Simulation summary

Q: What does r2SCAN with HSE06 band edges give for interstitial O in YSc3O6 [P21/m] (remark: further charges may be stable)?
A: The ε(0/-2) − E<sub>v</sub> is 2.23 eV and the E<sub>c</sub> − ε(0/-2) is 2.04 eV.

Task: estimate the HSE06 hybrid DFT result for the (001) facet of CaSn(AsO<sub>4</sub>)<sub>2</sub> [C2/m] (terminated by half a plane of Ca over O, from the bulk band edges).
Answer: valence band maximum below the vacuum level 6.5 eV

Task: estimate the r2SCAN with HSE06 band edges result for a vacancy on the Li sublattice in Li<sub>2</sub>O (dilithium oxide) [Pnma] (4c position, (x, y, z) = (0.01, 0.25, 0.16), growth chemical potentials minimizing the defect's E<sub>form</sub>) (remark: further charges may be stable).
Answer: ΔE<sub>f</sub>(q = 0) with the Fermi energy at the VBM 0.78 eV and ΔE<sub>f</sub>(q = -1) with the Fermi energy at the VBM 2.10 eV

Q: What does r2SCAN+rVV10 give for the (100) facet of Cd<sub>2</sub>ZnTe<sub>2</sub>Se [Cmc2<sub>1</sub>] (terminated by CdTe over ZnSe)?
A: The displacement of surface tellurium atoms away from the middle of the slab is 0.23 Å and the displacement of surface cadmium atoms away from the middle of the slab is -0.55 Å.

Task: estimate the r2SCAN with HSE06 band edges result for a Sb-for-Sn substitution in ZnSnAsP [I2<sub>1</sub>2<sub>1</sub>2<sub>1</sub>] (at the chemical potential limit most favorable to the defect).
Answer: E<sub>form</sub> (E<sub>F</sub> at midgap) 0.93 eV

Task: estimate the r2SCAN meta-GGA result for the (010) facet of YRhO<sub>3</sub> [Pnma] (terminated by half a plane of Rh over O, from the bulk band edges).
Answer: valence band maximum below the vacuum level 6.0 eV

Task: estimate the r2SCAN+rVV10 result for Cu<sub>2</sub>Sb<sub>2</sub>Se<sub>5</sub> [C2/m].
Answer: calculated energy gap 0.0 eV

Task: estimate the DD-RSH-CAM result for an interstitial Cu atom in β-diboron trioxide [Cmc2<sub>1</sub>] (remark: further charges may be stable).
Answer: ε(+2/+1) − E<sub>v</sub> 4.53 eV, E<sub>c</sub> − ε(+2/+1) 8.44 eV, ε(+1/-1) − E<sub>v</sub> 8.57 eV and E<sub>c</sub> − ε(+1/-1) 4.39 eV